CoSn3PO4 (R3m)
functional: r2SCAN+rVV10, calibrated
¹¹⁹Sn isomer shift: 2.75 mm/s

Cl6 Eu2 Sn1 (#139)
functional: r2SCAN+rVV10, calibrated
¹¹⁹Sn isomer shift: 4.38 mm/s

Gd2SnS2Br4 (P-3m1)
functional: r2SCAN+rVV10, calibrated
¹¹⁹Sn isomer shift: 4.27 mm/s

Ca1 Cl6 Eu1 Sn1 (#149)
functional: r2SCAN+rVV10, calibrated
¹¹⁹Sn isomer shift: 4.36 mm/s

tetragonal barium tin tetrafluoride
functional: r2SCAN+rVV10, calibrated
¹¹⁹Sn isomer shift: 3.23 mm/s

Eu1 F6 Na1 Sn1 (#143)
functional: r2SCAN+rVV10, calibrated
¹¹⁹Sn isomer shift: 3.79 mm/s